compound	space group	system	theory	computed band-gap energy [eV]	expt.
TiRh₄ZnCdAl	P4mm	ε_[001] = +1%, uniaxial	DFT (r2SCAN)	0.00	-
Ag	Im-3m	at 5 GPa	SCC-DFTB (tight binding)	0.00	Ag (phase not stated) at ambient pressure: band gap 0 eV (a metal, no gap)